{"formula": "H-transfer step from adsorbed (CH3)3CNH2 to the Ru(0001) surface, (CH3)3CNH2* → CH3C(CH2)(CH3)NH2* + H*", "xc": "rev-vdW-DF2", "C-H distance in the transition state (breaking bond) [Å]": 1.55, "magnitude of the transition state's imaginary frequency (rigid slab) [cm-1]": 984, "net Bader charge on the adsorbate in the transition state [e]": -0.04, "zero-point correction to the forward barrier [eV]": -0.16}
{"formula": "reaction EtCpH* → (EtCp)* + H* on Al/Co-terminated CoAl(110)", "case": "EtCpH: 1-ethylcyclopentadiene", "xc": "rev-vdW-DF2", "C-H distance in the transition state (breaking bond) [Å]": 1.48, "magnitude of the transition state's imaginary frequency (rigid slab) [cm-1]": 843, "net Bader charge on the adsorbate in the transition state [e]": -0.72, "zero-point correction to the forward barrier [eV]": -0.13}
{"formula": "H-transfer step from adsorbed CH3CH to the Ir(111) surface, CH3CH* → CH3C* + H*", "xc": "rev-vdW-DF2", "remark": "the saddle is mainly another motion than the bond's breaking", "C-H distance in the transition state (breaking bond) [Å]": 1.12, "magnitude of the transition state's imaginary frequency (rigid slab) [cm-1]": 53, "net Bader charge on the adsorbate in the transition state [e]": -0.15, "zero-point correction to the forward barrier [eV]": -0.01}
{"formula": "reaction Ir(CH3CH(CH2)CH3)F5* → Ir(CH3C(CH2)CH3)F5* + H* on Al/Ir-terminated IrAl(110)", "xc": "rev-vdW-DF2", "C-H distance in the transition state (breaking bond) [Å]": 2.15, "magnitude of the transition state's imaginary frequency (rigid slab) [cm-1]": 76, "net Bader charge on the adsorbate in the transition state [e]": -1.87, "zero-point correction to the forward barrier [eV]": -0.16}
{"formula": "the reaction CH2CH* → CH2C* + H* on N-terminated ε-TaN(10-11)", "xc": "rev-vdW-DF2", "C-H distance in the transition state (breaking bond) [Å]": 1.82, "magnitude of the transition state's imaginary frequency (rigid slab) [cm-1]": 558, "net Bader charge on the adsorbate in the transition state [e]": -1.24, "zero-point correction to the forward barrier [eV]": -0.13}
{"formula": "Rh(CH2CHCH2)2* + O* -> Rh(CH2CHCH2)(CH2CHCH)* + OH* on Rh (111)", "xc": "rev-vdW-DF2", "C-H distance in the transition state (breaking bond) [Å]": 1.34, "H-O distance in the transition state (forming bond) [Å]": 1.27, "magnitude of the transition state's imaginary frequency (rigid slab) [cm-1]": 1407, "net Bader charge on the adsorbate in the transition state [e]": -0.63, "zero-point correction to the forward barrier [eV]": -0.16}
{"formula": "reaction cyclo[CH2CH2CH2CH2CH]* → cyclo[CH2CH2CH2CHCH]* + H* on Ni/Si-terminated NiSi(010) (axes b < a < c)", "xc": "rev-vdW-DF2", "C-H distance in the transition state (breaking bond) [Å]": 1.95, "magnitude of the transition state's imaginary frequency (rigid slab) [cm-1]": 234, "net Bader charge on the adsorbate in the transition state [e]": -0.68, "zero-point correction to the forward barrier [eV]": -0.16}
{"formula": "CHCHC* dissociation to CCHC* and H* on C54-phase TiSi2(131) with mixed Si/Ti termination (indexed with a < b < c)", "xc": "rev-vdW-DF2", "C-H distance in the transition state (breaking bond) [Å]": 1.66, "magnitude of the transition state's imaginary frequency (rigid slab) [cm-1]": 945, "net Bader charge on the adsorbate in the transition state [e]": -2.92, "zero-point correction to the forward barrier [eV]": -0.15}
{"formula": "the reaction CH2N* → HCN* + H* on Mo(110)", "xc": "rev-vdW-DF2", "C-H distance in the transition state (breaking bond) [Å]": 1.35, "magnitude of the transition state's imaginary frequency (rigid slab) [cm-1]": 372, "net Bader charge on the adsorbate in the transition state [e]": -1.29, "zero-point correction to the forward barrier [eV]": -0.16}
{"formula": "reaction CH4* → CH3* + H* on Al-terminated RuAl(100) precovered with 5.6 CH3 per nm²", "case": "slab area 1.07 × 10⁻¹⁴ cm² per cell", "xc": "rev-vdW-DF2", "C-H distance in the transition state (breaking bond) [Å]": 1.54, "magnitude of the transition state's imaginary frequency (rigid slab) [cm-1]": 1394, "net Bader charge on the adsorbate in the transition state [e]": -0.54, "zero-point correction to the forward barrier [eV]": -0.14}
{"formula": "reaction cyclo[CH2CH2CH2CH2CH2CH]* → cyclo[CH2CH2CH2CH2CHCH]* + H* on Al-terminated γ-TiAl(110)", "xc": "rev-vdW-DF2", "C-H distance in the transition state (breaking bond) [Å]": 1.47, "magnitude of the transition state's imaginary frequency (rigid slab) [cm-1]": 1053, "net Bader charge on the adsorbate in the transition state [e]": -0.86, "zero-point correction to the forward barrier [eV]": -0.17}
{"formula": "the reaction CH3C* → CH2C* + H* on Si-terminated ZrSi2(021) (axes c < a < b)", "xc": "rev-vdW-DF2", "C-H distance in the transition state (breaking bond) [Å]": 1.46, "magnitude of the transition state's imaginary frequency (rigid slab) [cm-1]": 923, "net Bader charge on the adsorbate in the transition state [e]": -1.52, "zero-point correction to the forward barrier [eV]": -0.14}
{"formula": "the reaction Mo((CH3)3CN)2(N(CH3)2)2* → Mo(CH3C(CH2)(CH3)N)((CH3)3CN)(N(CH3)2)2* + H* on Si-terminated Mo3Si(110)", "xc": "rev-vdW-DF2", "C-H distance in the transition state (breaking bond) [Å]": 1.46, "magnitude of the transition state's imaginary frequency (rigid slab) [cm-1]": 1446, "net Bader charge on the adsorbate in the transition state [e]": -1.64, "zero-point correction to the forward barrier [eV]": -0.20}
{"formula": "elementary step (CH3)3CNH2* → CH3C(CH2)(CH3)NH2* + H* on β-Mo2N(001) (Mo/N termination)", "xc": "rev-vdW-DF2", "C-H distance in the transition state (breaking bond) [Å]": 1.53, "magnitude of the transition state's imaginary frequency (rigid slab) [cm-1]": 1020, "net Bader charge on the adsorbate in the transition state [e]": -0.32, "zero-point correction to the forward barrier [eV]": -0.15}
{"formula": "CH3CHCHC(CH3)O_ads → CH3CCHC(CH3)O_ads + H_ads on aluminum-terminated theta-phase CuAl2(001)", "xc": "rev-vdW-DF2", "C-H distance in the transition state (breaking bond) [Å]": 1.52, "magnitude of the transition state's imaginary frequency (rigid slab) [cm-1]": 945, "net Bader charge on the adsorbate in the transition state [e]": -2.64, "zero-point correction to the forward barrier [eV]": -0.21}
{"formula": "the reaction CH3CH2CHCH2* → CH3CH2CHCH* + H* on Si-terminated PtSi(011) (axes b < a < c)", "xc": "rev-vdW-DF2", "C-H distance in the transition state (breaking bond) [Å]": 1.80, "magnitude of the transition state's imaginary frequency (rigid slab) [cm-1]": 652, "net Bader charge on the adsorbate in the transition state [e]": -1.15, "zero-point correction to the forward barrier [eV]": -0.15}
{"formula": "H-transfer step from adsorbed CH3CCH to the Cu(111) surface, CH3CCH* → CH3CC* + H*", "xc": "rev-vdW-DF2", "C-H distance in the transition state (breaking bond) [Å]": 1.43, "magnitude of the transition state's imaginary frequency (rigid slab) [cm-1]": 954, "net Bader charge on the adsorbate in the transition state [e]": -0.33, "zero-point correction to the forward barrier [eV]": -0.21}
{"formula": "dissociation of adsorbed CH2CH into adsorbed CH2C and adsorbed H on the Ru/Si-terminated (110) surface of CsCl-type RuSi", "xc": "rev-vdW-DF2", "C-H distance in the transition state (breaking bond) [Å]": 1.62, "magnitude of the transition state's imaginary frequency (rigid slab) [cm-1]": 713, "net Bader charge on the adsorbate in the transition state [e]": -1.02, "zero-point correction to the forward barrier [eV]": -0.11}
{"formula": "H-transfer step from adsorbed (CH3)3CNH2 to the W(110) surface, (CH3)3CNH2* → CH3C(CH2)(CH3)NH2* + H*", "xc": "rev-vdW-DF2", "C-H distance in the transition state (breaking bond) [Å]": 1.50, "magnitude of the transition state's imaginary frequency (rigid slab) [cm-1]": 1062, "net Bader charge on the adsorbate in the transition state [e]": -0.31, "zero-point correction to the forward barrier [eV]": -0.15}
{"formula": "the reaction CH2N* → HCN* + H* on Si-terminated TaSi2(10-12)", "xc": "rev-vdW-DF2", "remark": "the surface itself rearranges", "C-H distance in the transition state (breaking bond) [Å]": 1.66, "magnitude of the transition state's imaginary frequency (rigid slab) [cm-1]": 984, "net Bader charge on the adsorbate in the transition state [e]": -1.69, "zero-point correction to the forward barrier [eV]": -0.19}
{"formula": "reaction Ni(dmap)* → Ni(CH3N(CH3)CH2C(CH3)O)* + H* on Ni(111)", "case": "dmap: 1-dimethylamino-2-propoxide", "xc": "rev-vdW-DF2", "C-H distance in the transition state (breaking bond) [Å]": 1.62, "magnitude of the transition state's imaginary frequency (rigid slab) [cm-1]": 682, "net Bader charge on the adsorbate in the transition state [e]": 0.10, "zero-point correction to the forward barrier [eV]": -0.21}
{"formula": "loss of one H atom from adsorbed C2H2 to the surface, forming CHC* and H*, on Si-terminated MoSi2(112) in the tetragonal phase", "xc": "rev-vdW-DF2", "C-H distance in the transition state (breaking bond) [Å]": 1.77, "magnitude of the transition state's imaginary frequency (rigid slab) [cm-1]": 875, "net Bader charge on the adsorbate in the transition state [e]": -2.25, "zero-point correction to the forward barrier [eV]": -0.15}